## monoclinic La$_2$Be$_2$O$_5$ (lanthanum beryllate) (C2/c, monoclinic)
r2SCAN, harmonic results
r2SCAN wavenumber of the lowest Γ-point optical phonon (negative when imaginary): 56 1/cm
r2SCAN frequency of the highest-lying Γ phonon before the LO-TO correction: 831 1/cm
lowest cell-doubling phonon frequency (r2SCAN, negative if imaginary): 32 1/cm
largest imaginary phonon frequency (r2SCAN, given as negative, 0 if none): 0 1/cm
maximum phonon wavenumber at the r2SCAN level: 908 1/cm
mode-averaged phonon frequency ω$_{avg}$ from the r2SCAN meta-GGA: 407 1/cm